Calculated properties

HSE06@PBE gives the (11-20) surface of alpha-GeTe (R3m) (12.5 Å film) a VBM depth below vacuum of 4.82 eV.
r2SCAN gives a (11-20) slab of MgScGaO$_{4}$ (R3m, #160) (6.6 Å thick film) a VBM depth below vacuum of 6.10 eV.
LDA gives a two-dimensional structure of WSSe (R3m, #160) (number of layers: 1) (remark: doubtful) a VBM depth below vacuum of 5.33 eV.
PBE predicts that the (11-20) surface of In2CTe (R3m) (7.9 Å film) has a VBM depth below vacuum of 4.67 eV.
LDA predicts that a (001) slab of B1 NaBr (11.9 Å thick film) has a VBM depth below vacuum of 6.60 eV.
LDA predicts that a (110) slab of PbTe (Fm-3m, #225) (9.0 Å thick film) has a VBM depth below vacuum of 4.88 eV. Measurements on PbTe (Fm-3m) find an ionisation energy of 4.9 eV (photoemission threshold).
PBEsol gives the (0001) surface of GdCl3 (P63/m) (6.1 Å film) a VBM depth below vacuum of 6.96 eV.
PBE gives a (010) slab of GeSi$_{2}$N$_{4}$ (P2$_{1}$/m, #11) (4.4 Å thick film) a VBM depth below vacuum of 5.92 eV.
r2SCAN+rVV10 gives a (11-20) slab of MoSi$_{3}$C$_{4}$ (P3m1, #156) (6.2 Å thick film) a VBM depth below vacuum of 5.06 eV.
rSCAN gives a (111) slab of diamond cubic Si (Fd-3m, #227) (slab thickness 6.3 Å, H-passivated) a VBM depth below vacuum of 5.10 eV.
vdW-DF-C09 predicts that the (100) surface of AgCuS (Cmcm) (3.9 Å film) has a VBM depth below vacuum of 5.39 eV.
HSEsol predicts that the (100) surface of InGaS2 (Pmn21) (5.7 Å film) has a VBM depth below vacuum of 6.29 eV.
HSE06 predicts that a (010) slab of Sb$_{2}$SeTe$_{2}$ (Cm, #8) (8.4 Å thick film) has a VBM depth below vacuum of 5.32 eV.
PBE gives a (100) slab of rutile SnO$_{2}$ (4.8 Å thick film) a VBM depth below vacuum of 8.03 eV. In the lab, SnO2 (P42/mnm) shows an ionisation energy of 7.9 eV.
PBE0@PBE predicts that the (110) surface of β-cristobalite SiO2 (I-42d) (7.1 Å film) has a VBM depth below vacuum of 9.92 eV. In the lab, SiO2 (amorphous) shows an ionisation energy of 9.4 eV.
LDA predicts that a sheet of WPBr (R3m) (1 layer) (remark: doubtful) has a VBM depth below vacuum of 6.12 eV.